In2Ga3P4As (Cm), (010) surface, 6.0 Å film by r2SCAN → conduction band minimum below the vacuum level 4.72 eV
InCo$_{2}$Ta (Fm$\bar{3}$m) by PET-OMat-S (machine-learned potential) → incompressibility 181 GPa
PbGa$_{2}$Br$_{6}$ (R3), $\mathrm{Pb_{Ga}}^{0}$ (site 1 of 2), 36-atom cell by rVV10 → net spin magnetisation per cell 1 μB, largest local magnetic moment (spin contribution) 0.305 μB
Al$_{2}$Ga$_{2}$Rh$_{3}$ (R$\bar{3}$m) by PBEsol → cell volume per atom 14.6 Å³ per atom
trivanadium tetrasulfide (C2/m) by MS-PBEl → density of states within about 0.4 eV of the Fermi energy 0.353 states/eV per atom, spin polarization P close to the Fermi level 30.83 %, largest local magnetic moment (spin contribution) 1.934 μB
YMg$_{2}$As$_{2}$ (11$\bar{2}$0) (P$\bar{3}$m1), 10.7 Å film by HSE06 → density of states within about 0.2 eV of the Fermi energy 0.402 states/eV per atom
Zn$_{4}$CdS$_{4}$Se (I$\bar{4}$m2) by PET-MAD-S 1.6 (machine-learned potential) → c$_{44}$ 37.22 GPa, ν$_{H}$ 0.321, polycrystalline longitudinal elastic wave velocity v$_{l}$ 4.827 km/s, polycrystalline transverse sound velocity 2.480 km/s, θ$_{D}$^el 298.4 K
Mg3Y3PdCuAl (P3), neutral Mg interstitial, 27-atom cell, from the pure elements by PET-OMat-S (machine-learned potential) → formation enthalpy 1.43 eV
Al$_{2}$Au$_{2}$Y (100) (I4/mmm), 6.1 Å film by PBEsol → density of states within about 0.2 eV of the Fermi energy 0.665 states/eV per atom
Ni$_{2}$PtMo (I4/mmm) by r2SCAN → a-axis lattice constant 3.743 Å, length of lattice vector c 7.344 Å, calculated density 13.18 g cm⁻³, mean distance to the closest neighbouring atom 2.622 Å, minimum atomic pair distance r$_{min}$ 2.622 Å
In$_{6}$P$_{2}$As$_{3}$Sb (P$\bar{4}$m2), $\mathrm{Sn_{Sb}}$, 1 in 4 by r2SCAN → a-axis lattice constant 4.308 Å, length of lattice vector c 18.50 Å, mean dopant–neighbour distance over the 4 closest atoms 2.788 Å, volume change per atom 0.076 %
Al$_{2}$BP$_{2}$As (100) (I$\bar{4}$m2), 7.3 Å film by HSE06 → calculated smallest direct gap 1.544 eV
InAgAu (I4mm), $\mathrm{Mg_{In}}$, 20% Mg by PBEsol (remark: doubtful: the cells may differ in a second way, such as a distortion that only some of them made, so their differences needn't come from the stated change) → mean dopant–neighbour distance over the 12 closest atoms 2.981 Å
ZnBeS$_{2}$, slab model of the (11$\bar{2}$0) surface, about 7 Å thick ({110} on the underlying cubic axes), with Se for the outermost S by LDA → conduction band minimum below the vacuum level 3.21 eV
Ni$_{3}$La$_{2}$Si$_{2}$ (001) (C2/m), 17.8 Å film by WC → vacuum work function 3.01 eV
RhCa$_{2}$ (Fm$\bar{3}$m) by r2SCAN → density of states within about 0.2 eV of the Fermi energy 0.791 states/eV per atom, Fermi-surface average of v$_{F}$ 3.942 10⁵ m/s
CuRh$_{3}$ (I4/mmm) by HSE06 (remark: doubtful: it includes the strain energy of another functional's geometry) → ΔE$_{f}$ 0.08 eV per atom
PtRh$_{2}$MgB (P4/mmm), $\mathrm{Rh_{Mg}}^{0}$, 30-atom cell by PBEsol → density of states within about 0.4 eV of the Fermi energy 0.762 states/eV per atom
Ga$_{5}$InAs$_{3}$Sb$_{3}$ (Pm), $\mathrm{Va_{Sb}}^{0}$ (next to 4 Ga), 24-atom cell by LDA → calculated HOMO-LUMO gap 0.000 eV
Ni$_{2}$MoSi$_{3}$ (R3m) by HSE06 → calculated band gap E$_{g}$ 0.00 eV
gallium orthoniobate (001) (P2/c), 9.9 Å film by HSE06 → calculated band gap E$_{g}$ 4.24 eV
YScSb2, (001) film, about 8 Å thick ({110} on the underlying cubic axes), with Bi for the outermost Sb by PBEsol → vacuum work function 4.04 eV
CsICl6 (R-3m) by TASK → strong-absorption onset (α = 10 μm⁻¹) 3.078 eV, spectral reflectance at 589 nm 13.12 %, n at 589 nm 2.136, k (589 nm) 0.000, n at 193 nm 0.001, k (193 nm) 1.182
D019 SnTi$_{3}$, $\mathrm{Pb_{Sn}}$, 25% Pb by BLYP → density of states within about 0.4 eV of the Fermi energy 1.290 states/eV per atom